zinc-blende BP in F-43m, La on B's site, neutral, La relaxed off the site by hybrid DFT (HSE06) (remark: from a small supercell, whose images affect the defect strongly; rough, as an atom is too loosely held to be harmonic; the force constants are rough) → spring constant for stretching between lanthanum and each of the 3 closest phosphorus atoms adjacent to it or to its initial position 12.1 eV/Å², spring constant for stretching between lanthanum and each of the 2 closest boron atoms adjacent to it or to its initial position 3.5 eV/Å², radial force constant for the 4th shortest La–P contact (counting P atoms neighbouring La or its unrelaxed site) 8.3 eV/Å²